First-principles data

| compound | case | method | remark | result |
|---|---|---|---|---|
| otherwise clean Si(001)-2×1, strained by −1.5% in its plane | reaction SiH2Cl* → SiHCl* + H* (decomposition of an adsorbed fragment; the group's H moves to a surface Si atom that is three or more bonds from its site, and its Si atom bonds to a surface Si atom that is two bonds from its site) at the two atoms of one dimer (Si-SiH2Cl and Si-Cl), 2.29 nm² cell | r2SCAN+rVV10 | this method missed its lab check on barriers; a bare dimer is flat rather than buckled in some state; a spin crossing wasn't calculated; the reference surface relaxed to a lower form | activation barrier 0.96 eV; reverse barrier 1.48 eV |
| β-phase ZrF₄(1̄11) | ligand transfer F* + Al(C2H5)3 → C2H5* + AlF(C2H5)2, which hands C2H5 to a top Zr atom (originally bonded to 6 F), 1.80 nm² cell | r2SCAN+rVV10 | this method missed its lab check on barriers; a higher saddle may lie on the way; a lower path may exist | activation barrier (from the adsorbed state) 0.33 eV; transition-state energy (relative to the separated reactants) -0.77 eV; reverse barrier (from the adsorbed products) 0.15 eV |
| amorphous SiO2 with 4.1 F per nm² | ligand transfer F* + SOCl2 → Cl* + SOFCl, which hands Cl to a top Si atom (originally bonded to 3 O and 1 F), 1.45 nm² cell | rev-vdW-DF2//r2SCAN+rVV10 | r2SCAN+rVV10 missed its lab check on barriers; one patch of a glass that a learned potential made; the surface is metastable, as it has a lower form | activation barrier (from the adsorbed state) 2.17 eV; transition-state energy (relative to the separated reactants) 1.76 eV; reverse barrier (from the adsorbed products) 1.46 eV; overall barrier (largest rise from any state to a later one, desorption included) 2.17 eV |
| fully fluorine-covered diamond(111), a single F on each outermost C | etch step (*C)3CF + F(g) → (*C)2CF2 + *C• (F• breaking the C-C back bond), 0.88 nm² cell | HSE06-D3(BJ)//r2SCAN+rVV10 | this method missed its lab check on barriers; semilocal DFT tends to lower or remove radicals' barriers | activation barrier (from the adsorbed state) 6.12 eV; transition-state energy (relative to the separated reactants) 6.09 eV |